Calculated properties

According to GGA-PBEsol, the band of the antisymmetric Hf-O stretch of O bonded to C and Hf (mixed with the O-C stretch of CH3 bonded to O; one mode per cell) at the reacting site before the step O-H* + O-Hf(OMe)3* → (O)2Hf(OMe)2* + MeOH (earlier: Hf(OMe)4 monomer binds at O-H and loses OMe as MeOH) on SiO2 (amorphous, surface OH: 4.1 nm⁻²) (cell area 1.5 nm²) (remark: one small patch, and a learned potential made the glass) has an average length of the bonds undergoing the stretching vibration of 1.911 Å.